Simulation summary

the gas-phase oxidative addition IrH(PF3)3 + CH4 → IrH2(CH3)(PF3)3; ωB97X-D3(BJ); atomic charge of Ir in the first reactant from Hirshfeld population analysis -0.23 e; d(C–H) of the reacting bond in the second reactant 1.10 Å; Mayer bond order of the second reactant's reacting carbon–hydrogen bond 1.00; Hirshfeld charge at the C center of the second reactant -0.17 e
the gas-phase oxidative addition Ir(C2H4)(acac) + SiH2Cl2 → IrH(SiHCl2)(C2H4)(acac), acac: acetylacetonate; ωB97X-D3(BJ); atomic charge of Ir in the first reactant from Hirshfeld population analysis 0.18 e; d(Si–H) of the reacting bond in the second reactant 1.47 Å; Mayer bond order of the second reactant's reacting silicon–hydrogen bond 0.94; Hirshfeld charge at the Si center of the second reactant 0.35 e